DFT results

Within r2SCAN+U, CoMn(PO4)2 in P21/m is found to have a Co-projected ⟨ω_ph⟩ of 242 cm-1, a Mn-projected ⟨ω_ph⟩ of 265 cm-1, a P-projected ⟨ω_ph⟩ of 622 cm-1 and an O-projected ⟨ω_ph⟩ of 516 cm-1.
LaYTe3 in Cmcm, No. 63 was studied in r2SCAN+rVV10, where its La-projected ⟨ω_ph⟩ equals 94 cm-1, its Y-projected ⟨ω_ph⟩ equals 133 cm-1 and its Te-projected ⟨ω_ph⟩ equals 96 cm-1.
Within r2SCAN+U, Ni2MnPtO8 in P2/m, No. 10 is found to have a Ni-projected ⟨ω_ph⟩ of 295 cm-1, a Mn-projected ⟨ω_ph⟩ of 281 cm-1, a Pt-projected ⟨ω_ph⟩ of 195 cm-1 and an O-projected ⟨ω_ph⟩ of 450 cm-1.
Within r2SCAN meta-GGA, Na3RhCl6 in P-31c, No. 163 is found to have a Na-projected ⟨ω_ph⟩ of 152 cm-1, a Rh-projected ⟨ω_ph⟩ of 198 cm-1 and a Cl-projected ⟨ω_ph⟩ of 178 cm-1.
FeNbO4 in C2/m, No. 12 was studied in r2SCAN+U, where its Fe-projected ⟨ω_ph⟩ equals 251 cm-1, its Nb-projected ⟨ω_ph⟩ equals 267 cm-1 and its O-projected ⟨ω_ph⟩ equals 431 cm-1.
Within r2SCAN+rVV10, Sc(NH3)Br3 in P-1, No. 2 is found to have a Sc-projected ⟨ω_ph⟩ of 220 cm-1, a N-projected ⟨ω_ph⟩ of 546 cm-1, a H-projected ⟨ω_ph⟩ of 1679 cm-1 and a Br-projected ⟨ω_ph⟩ of 102 cm-1.
MgHgS2 in Cm, No. 8 was studied in r2SCAN meta-GGA, where its Mg-projected ⟨ω_ph⟩ equals 256 cm-1, its Hg-projected ⟨ω_ph⟩ equals 56 cm-1 and its S-projected ⟨ω_ph⟩ equals 237 cm-1.
ScInS3 in Cmc21, No. 36 was studied in r2SCAN+rVV10, where its Sc-projected ⟨ω_ph⟩ equals 199 cm-1, its In-projected ⟨ω_ph⟩ equals 123 cm-1 and its S-projected ⟨ω_ph⟩ equals 241 cm-1.
Within r2SCAN meta-GGA, Ca4Si2O7F2 in P21/c is found to have a Ca-projected ⟨ω_ph⟩ of 222 cm-1, a Si-projected ⟨ω_ph⟩ of 595 cm-1, an O-projected ⟨ω_ph⟩ of 468 cm-1 and a F-projected ⟨ω_ph⟩ of 268 cm-1.
Within r2SCAN meta-GGA, BaGeN2 in Cmce is found to have a Ba-projected ⟨ω_ph⟩ of 96 cm-1, a Ge-projected ⟨ω_ph⟩ of 269 cm-1 and a N-projected ⟨ω_ph⟩ of 477 cm-1.
Within r2SCAN meta-GGA, Mg15ZnO16 in P4/mmm, No. 123 is found to have a Mg-projected ⟨ω_ph⟩ of 351 cm-1, a Zn-projected ⟨ω_ph⟩ of 185 cm-1 and an O-projected ⟨ω_ph⟩ of 446 cm-1.
Y3CuGeSe7 in P63, No. 173 was studied in r2SCAN meta-GGA, where its Y-projected ⟨ω_ph⟩ equals 125 cm-1, its Cu-projected ⟨ω_ph⟩ equals 137 cm-1, its Ge-projected ⟨ω_ph⟩ equals 207 cm-1 and its Se-projected ⟨ω_ph⟩ equals 146 cm-1.